DFT results

O vacancy with 2 La in place of Hf and Zr beside it near the interface of orthorhombic Hf0.5Zr0.5O2(100) on amorphous SiO2, 0.3 Å into the orthorhombic Hf0.5Zr0.5O2 from interface 1 by TASK (remark: one site in one model; shallow levels aren't counted) → lowest-energy charge state with the Fermi level at the valence-band maximum of orthorhombic Hf0.5Zr0.5O2 0.00 e, most stable charge state for EF at the conduction band minimum of orthorhombic Hf0.5Zr0.5O2 -2 e